First-principles data

## ZnPt₆Nb (space group Amm2)
MS-B86bl results
remark: doubtful: it includes the strain energy of another functional's geometry
energy of formation: -0.6 eV/atom

## Fe₆CN₂ (space group P3̄1m), at 20 GPa
PBEsol results
volume: 8 Å³/atom

## hexagonal gallium monophosphide, at 6 GPa
HSE06 results
change in volume: -5.845 %

## GaMgF₅ (space group P1̄)
PBEsol results
remark: doubtful
lowest optical phonon at the zone centre (negative if imaginary): -141.7 cm⁻¹

## AgCuB₂Se₄ (space group I4̄), +1.5% biaxial strain in the (001) plane
r2SCAN results
theoretical smallest direct gap: 1.946 eV

## NiFeBaP₂O₈ (space group R3)
HSE06 results
net moment: 0.5 μB/atom

## Al₂Fe₃ (space group Fdd2), -2.4% biaxial strain in the (010) plane
OFR2 results
spin polarisation near the Fermi level: -30.15 %
largest spin moment on one atom: 2.143 μB

## SnSiO₄ (space group P312), +3% biaxial strain in the (0001) plane, other dimensions held
rigid-ion Morse (force field) results
energy relative to the unstrained cell: 16.31 meV/atom
mean in-plane stress, positive in tension: 3.988 GPa

## Zr₅BSn₃ (space group P6₃/mcm)
r2SCAN results
volume: 21 Å³/atom

## La₄AsPTe₂ (space group Pmm2), -2% biaxial strain in the (001) plane
optB88-vdW results
density of states within about 0.2 eV of the Fermi level: 0.303 states/eV per atom

## Cd₃BeS₄ (space group I4̄2m), +2% uniaxial strain along [110]
HSE06 results
theoretical band gap: 2.7 eV

## C₆H₄F₄Br₂As₂ (space group P1̄)
PET-MAD-S 1.6+D3(BJ) (machine-learned potential) results
remark: without LO-TO splitting
top optical phonon: 3167 cm-1

## Cu₂SnIn (space group P3̄m1), P-3m1 order with 25% unlike pairs
BEEF-vdW results
density of states within about 0.4 eV of the Fermi level: 0.362 states/eV per atom

## Fe₂CrCSn (space group P4/mmm)
PBEsol results
lattice constant a: 3.835 Å
lattice constant c: 3.872 Å
density: 8.587 g/cm³
mean distance to the nearest neighbour: 2.080 Å
shortest distance from Cr to its first shell of neighbours: 1.936 Å
longest distance from Cr to its first shell of neighbours: 1.936 Å

## Ca₂Cs₂PAs (space group Pmma)
HSE06 results
density: 3.452 g/cm³
mean distance to the nearest neighbour: 3.189 Å

## CoMn₅ (space group P6̄2m), +3% shear strain between [0001] and [11-20]
rSCAN results
density of states within about 0.2 eV of the Fermi level: 1.188 states/eV per atom

## PbSr₄S₅ (space group I4/m)
r2SCAN results
theoretical band gap: 2.7 eV

## ZnPb₂Mg₂Se₅ (space group Imm2)
r2SCAN results
volume: 30 Å³/atom

## Mn3Fe3Pt2Ni2 (space group P4mm)
GAM results
net moment: 2.2 μB/atom

## PbIn₂Cl₂Br₂ (space group C2/m)
rVV10 results
lowest optical phonon at the zone centre (negative if imaginary): 23.55 cm⁻¹

## SnNaScS₄ (space group Imma)
HSE06 results
energy of formation: -1.2 eV/atom

## KRb2Ag3BiSb (space group R3m)
PET-OMat-S (machine-learned potential) results
energy of formation: -0.3 eV/atom

## In₃Cu₂Y₃ (space group P6̄2m)
PBEsol results
volume: 22 Å³/atom

## Ti4InN2S (space group P-6m2)
PET-OMat-S (machine-learned potential) results
elastic constant C44: 103.8 GPa
Poisson's ratio (Hill average): 0.235
longitudinal speed of sound in a polycrystal: 6.885 km/s
transverse speed of sound in a polycrystal: 4.051 km/s
elastic Debye temperature: 562.3 K